[RPBE//r²SCAN+rVV10] initially unpassivated molybdenum (100) surface with nitrogen adsorbed to an areal density of 5.1 atoms/nm², removal of one surface atom as Mo(g), 0.79 nm² slab cell (remark: not checked against measurements; an upper bound; r2SCAN+rVV10's magnetism here may be an artefact): E_rem, lowest value among the sites found, any ligands sourced from the surface = 6.76 eV
[r²SCAN+rVV10] initially unpassivated silver (111) surface with chlorine adsorbed to an areal density of 1.2 atoms/nm², removal of one surface atom as AgCl(g), 0.86 nm² slab cell (remark: not checked against measurements; an upper bound): E_rem, lowest value among the sites found, any ligands sourced from the surface = 3.94 eV